Within transition-state theory on rev-vdW-DF2//r2SCAN+rVV10 (no better than guessing on published processes), the initial uptake of (cyclopentadienyl)tris(dimethylamido)hafnium after the inhibitor hexanethiol (100 Pa; a full layer wherever it stays) on clean (111) surface of copper in comparison with amorphous SiO2 bearing 4.1 OH per square nanometer (precursor supplied at 10 Pa) (remark: this method missed its lab check on sticking probabilities; first steps on ideal surfaces, not a film's selectivity; one patch of a glass that a learned potential made; the limits are for a further step that takes 1 s or no time; the slab has a lower form; this approach missed its lab check on selectivity; uptake on Cu(111) is rough) is found to have a lower limit of log10 of the uptake rate on Cu(111) over that on SiO2 (150 °C) of -51.8, a lower limit of log10 of the uptake rate on Cu(111) over that on SiO2 (250 °C) of -43.7, a upper limit of log10 of the uptake rate on Cu(111) over that on SiO2 (150 °C) of -42.5 and a upper limit of log10 of the uptake rate on Cu(111) over that on SiO2 (250 °C) of -35.6.